{"formula": "one ruthenium atom on an unsupported 1T-HfS2 monolayer with two sulfur vacancies, one on each side, at the closest possible distance", "xc": "RPBE on r2SCAN+rVV10 geometries", "remark": "the same calculation in r2SCAN+rVV10 missed its lab check", "binding energy (at its deepest site, against the free atom, positive if bound) [eV]": 5.72, "energy relative to the free atom (at the transition state for passing through) [eV]": -4.23, "energy relative to an adatom on the pristine sheet (at its deepest site) [eV]": -1.75, "energy relative to an adatom on the pristine sheet (at the transition state for passing through) [eV]": -0.27}
{"formula": "Cu", "sg": "Fm-3m, no. 225", "case": "pair of substitutional W and S atoms on the Cu sublattice, 108-site supercell, 3.96 Å apart, on lattice sites 3.57 Å apart, sharing no host neighbours", "xc": "RPBE on rescaled r2SCAN geometries", "remark": "the same calculation in r2SCAN missed its lab check on indium's pairs in Cu and Ag; the interaction reaches far, so further shells and periodic images may matter", "binding energy (positive if they attract) [eV]": -0.087}
{"formula": "Al", "sg": "Fm-3m, no. 225", "case": "pair of off-center substitutional F atoms on Al sites, supercell size: 108 sites", "xc": "DFT-r2SCAN", "remark": "this method missed its lab check on indium's pairs in Cu and Ag; may include binding to the vacancy beside F; the two sharing one site, which wasn't tried, may be lower; the interaction reaches far, so further shells and periodic images may matter", "binding energy (of the most stable configuration found, positive if they attract) [eV]": 1.115}
{"formula": "one Zn atom on free-standing graphene with a six-atom hole (one ring) whose 6 rim atoms each carry one H", "xc": "rev-vdW-DF2 on r2SCAN+rVV10 geometries", "remark": "the same calculation in r2SCAN+rVV10 missed its lab check", "binding energy (at its deepest site, against the free atom, positive if bound) [eV]": 0.15, "energy relative to the free atom (at the transition state for passing through) [eV]": 1.84, "energy relative to an adatom on the pristine sheet (at its deepest site) [eV]": -0.02, "energy relative to an adatom on the pristine sheet (at the transition state for passing through) [eV]": 1.97}
{"formula": "Al adatom on free-standing O-doped 1H-MoS2 monolayer (one upper-face S replaced by O)", "xc": "rev-vdW-DF2 on r2SCAN+rVV10 geometries", "remark": "the same calculation in r2SCAN+rVV10 missed its lab check", "binding energy (at its deepest site, against the free atom, positive if bound) [eV]": 2.21, "energy relative to the free atom (at the transition state for passing through) [eV]": 2.13, "energy relative to an adatom on the pristine sheet (at its deepest site) [eV]": -0.71, "energy relative to an adatom on the pristine sheet (at the transition state for passing through) [eV]": 3.63}
{"formula": "one Co atom on free-standing pristine monolayer 1H-WSe2, at 2% biaxial tension", "xc": "r2SCAN+rVV10", "remark": "this method missed its lab check", "binding energy (at its deepest site, against the free atom, positive if bound) [eV]": 2.14, "energy relative to the free atom (at the transition state for passing through) [eV]": -1.17, "energy relative to bulk Co (at its deepest site) [eV]": 2.75, "energy relative to bulk Co (at the transition state for passing through) [eV]": 3.73}
{"formula": "one Cs atom on free-standing monolayer graphene with a single-hexagon pore of six missing atoms", "xc": "rev-vdW-DF2 on r2SCAN+rVV10 geometries", "remark": "the same calculation in r2SCAN+rVV10 missed its lab check", "binding energy (at its deepest site, against the free atom, positive if bound) [eV]": 3.28, "energy relative to the free atom (at the transition state for passing through) [eV]": -2.83, "energy relative to an adatom on the pristine sheet (at its deepest site) [eV]": -1.75, "energy relative to an adatom on the pristine sheet (at the transition state for passing through) [eV]": -1.30}
{"formula": "Ag (single atom) / free-standing pristine 1L 1T-TiS2", "xc": "rev-vdW-DF2 on r2SCAN+rVV10 geometries", "remark": "the same calculation in r2SCAN+rVV10 missed its lab check", "binding energy (at its deepest site, against the free atom, positive if bound) [eV]": 1.88, "energy relative to the free atom (at the transition state for passing through) [eV]": 0.81}